We ran HSE06+D3 on VNO2Cl6 [Cmmm, no. 65] and found that its computed band gap is 1.79 eV. We ran DD-r²SCANH+SOC on alpha-sodium monouranate (applied [010]–[100] shear of +1.5%) and found that its computed band gap is 4.84 eV.